Compound  System  Functional  Remark  Biaxial strain coefficient of the formation energy, (001) plane, tensile strain positive, charge state q = 0 [meV/%]  Slope of defect formation energy vs. axial tensile strain, uniaxial stress in the [100] direction, q = 0 [meV/%]
rutile GeO2  Tc_Ge defect, minimum-energy configuration at every charge state  DD-r²SCAN  the supercell may bias an open shell's anisotropy; not checked against measurements  -90  -24